DFT results

1. SrAl4 (space group No. 139): PBEsol electrical resistivity at 300 K 21.1 uOhm cm
2. CaF2-type NiSi2, at 6 GPa: PBEsol electrical resistivity at 300 K 11.3 uOhm cm; vs measured: NiSi2 (Fm-3m) at ambient pressure: resistivity 50 μΩ cm (approximate value, silicide formed at 750 C)